Computed values

According to r2SCAN, SrPtAl2 in Cmcm has a minimum Pt–Al interatomic distance of 2.55 Å and a minimum Sr–Pt interatomic distance of 3.10 Å.

At the r2SCAN level, LaMg2AuSn in I4mm shows a minimum Mg–Au interatomic distance of 2.71 Å, a minimum Au–Sn interatomic distance of 2.73 Å and a minimum La–Sn interatomic distance of 3.38 Å.

At the r2SCAN+rVV10 level, NaLiGeSe3 in Cmcm shows a minimum Ge–Se interatomic distance of 2.29 Å, a minimum Li–Se interatomic distance of 2.75 Å and a minimum Na–Se interatomic distance of 3.06 Å.

At the r2SCAN level, RbCu(CO3)2 in R-3 shows a minimum C–O interatomic distance of 1.28 Å, a minimum Cu–O interatomic distance of 2.00 Å and a minimum Rb–O interatomic distance of 2.84 Å.

According to r2SCAN+rVV10, RbSCN in Pnma has a minimum C–N interatomic distance of 1.18 Å, a minimum C–S interatomic distance of 1.63 Å and a minimum Rb–N interatomic distance of 2.94 Å.

At the r2SCAN level, ZnVAsO6 in P-31c shows a minimum As–O interatomic distance of 1.83 Å, a minimum V–O interatomic distance of 1.87 Å and a minimum Zn–O interatomic distance of 2.14 Å.

At the r2SCAN+rVV10 level, AcSbS in P4/nmm shows a minimum Ac–S interatomic distance of 3.02 Å and a shortest Sb–Sb distance of 3.02 Å.

According to r2SCAN+U, CrF3 in Pnma has a minimum Cr–F interatomic distance of 1.91 Å.

At the r2SCAN+rVV10 level, RbKHgBr4 in P2_1/m shows a minimum Hg–Br interatomic distance of 2.61 Å, a minimum K–Br interatomic distance of 3.29 Å and a minimum Rb–Br interatomic distance of 3.36 Å.

At the r2SCAN level, TaNb14In in P4/mmm shows a shortest Nb–Nb distance of 2.80 Å, a minimum Ta–Nb interatomic distance of 2.85 Å and a minimum Nb–In interatomic distance of 2.95 Å.

At the r2SCAN+rVV10 level, La2SnTe4 in C2/m shows a minimum Sn–Te interatomic distance of 3.15 Å and a minimum La–Te interatomic distance of 3.16 Å.

At the r2SCAN level, PdAl5 in I4/mcm shows a minimum Pd–Al interatomic distance of 2.50 Å.

According to r2SCAN, HfFe6Ge4Si2 in P6/mmm has a minimum Fe–Si interatomic distance of 2.43 Å, a minimum Fe–Ge interatomic distance of 2.51 Å, a shortest Ge–Ge distance of 2.57 Å and a minimum Hf–Ge interatomic distance of 2.72 Å.

According to r2SCAN, ordered LaIn0.5Ga0.5 in P4/mmm has a minimum La–Ga interatomic distance of 3.28 Å and a minimum La–In interatomic distance of 3.41 Å.

According to r2SCAN+U+rVV10, Fr2LiCrCl6 in P-3m1 has a minimum Cr–Cl interatomic distance of 2.37 Å, a minimum Li–Cl interatomic distance of 2.51 Å and a minimum Fr–Cl interatomic distance of 3.62 Å.

At the r2SCAN level, Zr2GaSi in P2_1/m shows a minimum Ga–Si interatomic distance of 2.51 Å and a minimum Zr–Si interatomic distance of 2.75 Å.

According to r2SCAN, Hf3Zr4Co2 in C2/m has a minimum Zr–Co interatomic distance of 2.51 Å, a minimum Hf–Co interatomic distance of 2.53 Å and a minimum Hf–Zr interatomic distance of 3.18 Å.

At the r2SCAN+rVV10 level, C10H16BrN2O2S4Sb in P-1 shows a minimum H–C interatomic distance of 1.09 Å, a minimum N–C interatomic distance of 1.32 Å, a minimum C–O interatomic distance of 1.42 Å, a minimum C–S interatomic distance of 1.70 Å, a minimum Sb–S interatomic distance of 2.49 Å and a minimum H–Br interatomic distance of 2.82 Å.

According to r2SCAN, YRuSi2 in P2_1/m has a minimum Ru–Si interatomic distance of 2.33 Å and a minimum Y–Si interatomic distance of 2.93 Å.

At the r2SCAN level, Cr2MnCo in P4mm shows a minimum Cr–Co interatomic distance of 2.47 Å, a minimum Mn–Co interatomic distance of 2.51 Å and a shortest Cr–Cr distance of 2.56 Å.

According to r2SCAN+rVV10, CsK3Ag2As2 in Pm has a minimum Ag–As interatomic distance of 2.54 Å, a minimum K–As interatomic distance of 3.38 Å, a shortest K–K distance of 3.49 Å and a minimum Cs–K interatomic distance of 3.51 Å.

According to r2SCAN+rVV10, Sn4SbTe2Se in P2/m has a minimum Sn–Se interatomic distance of 3.02 Å, a minimum Sn–Sb interatomic distance of 3.03 Å and a minimum Sn–Te interatomic distance of 3.13 Å.

According to r2SCAN+U+rVV10, CsKMnBr4 in P2_1/m has a minimum Mn–Br interatomic distance of 2.48 Å, a minimum K–Br interatomic distance of 3.30 Å and a minimum Cs–Br interatomic distance of 3.52 Å.

According to r2SCAN+rVV10, CsTlHfCl6 in P-31c has a minimum Hf–Cl interatomic distance of 2.46 Å, a minimum Tl–Cl interatomic distance of 3.19 Å and a minimum Cs–Cl interatomic distance of 3.39 Å.